Formula	Space group	Theory	Result
Y2PtGa8	P4/mmm	DFT (r2SCAN)	average net Bader charge per Y atom 1.51 e; average net Bader charge per Pt atom -1.44 e; average net Bader charge per Ga atom -0.20 e
CuCrO3	C2/m	r2SCAN+U	μ_0M 0.24 T; spin polarization of the density of states at the Fermi level 100 %
Lu3Ru2Cu	P4/mmm	DFT (r2SCAN)	bandwidth of hyperbolic dispersion 0.00 eV; average interband dielectric loss factor ε″ over the 800–2500 nm band 28
CaRh2P2	I4/mmm	DFT (r2SCAN)	unscreened Drude plasma frequency ħω_p 3.08 eV; minimum unscreened ħω_p over polarizations 2.46 eV; energy of the lowest plasmon mode 17.16 eV; plasmonic quality factor −ε_1/ε_2 at 633 nm 0.03; solar-weighted absorptance of an optically thick sample 48 %; luminous transmittance of a 10 nm thick film 32 %
NiPt3	C2/m	DFT (r2SCAN)	average net Bader charge per Ni atom 0.53 e; average net Bader charge per Pt atom -0.18 e
RbTlY2S4	P-6m2	r2SCAN shifted to the HSE06 gap+SOC	refractive index extrapolated to infinite wavelength 2.35; ion-clamped dielectric constant 5.54; refractive index at a wavelength of 589 nm 2.49; long-wavelength Δn 0.014; optical birefringence at 589 nm 0.018; direct absorption edge (α = 1 μm⁻¹) 3.63 eV
La7Sn3N2	Cmmm	DFT (r2SCAN)	bulk modulus B_0 60 GPa
CaPdGa2Ge	Imm2	DFT (r2SCAN)	λ_dip (reflectance) 720 nm; reflectance at the dip 46 %
CuMoF6	P-1	r2SCAN+U	bulk modulus B_0 31 GPa
Ca2ScUO6	P21/c	r2SCAN+U shifted to the HSE06 gap	direct absorption edge (α = 1 μm⁻¹) 5.53 eV; theoretical excess of the optical onset over the energy gap 1.64 eV; direct absorption edge (α = 10 μm⁻¹) 5.76 eV; direct optical absorption coefficient α at λ = 589 nm 0.00 per μm; ideal solar cell efficiency η (thickness L = 0.5 μm, direct absorption) 0.0 %
BaPd2F8	C2/m	DFT (r2SCAN)	hole mass m_h at 21 degrees from [101] 6.9 m_0; m_h* (∥ b) 8.8 m_0
AgCrP2S6	P2/c	r2SCAN+rVV10	4d orbital population per Ag atom (occupied states) 9.9; barycentre of the filled part of the Ag 4d band referenced to the valence band edge E_v -2.70 eV; 3d orbital population per Cr atom (occupied states) 4.7; barycentre of the filled part of the Cr 3d band referenced to the valence band edge E_v -2.47 eV; 3p orbital population per P atom (occupied states) 2.9; 3p orbital population per S atom (occupied states) 4.5
Na3Pu2TiS6	C2/m	DFT (r2SCAN)	net magnetization 0.92 μB per atom
RhPt7B3	Cm	DFT (r2SCAN)	reflectance at a wavelength of 450 nm 53 %; reflectance at a wavelength of 550 nm 56 %; reflectance at a wavelength of 633 nm 59 %; reflectance at a wavelength of 650 nm 59 %
RhIr2Sn4	C2/m	DFT (r2SCAN)	volume 21.2 Å³ per atom
cubic ZrH2	-	DFT (r2SCAN)	perceptual lightness L* 77; CIELAB a* 0.00; yellowness (b*) 4; C*_ab 4